When La2Cu4AgAl3 (P-4m2) is calculated with r²SCAN, the Ag 4d PDOS per atom integrated over occupied states is 9.8, the centroid of the occupied Ag 4d PDOS (EF = 0) is -5.25 eV, the Al 3p PDOS per atom integrated over occupied states is 2.5 and the centroid of the occupied Al 3p PDOS (EF = 0) is -2.27 eV.

We ran r2SCAN+U on monoclinic Li2TiVO4 (P2/m) and found that its theoretical direct band gap is 0.62 eV.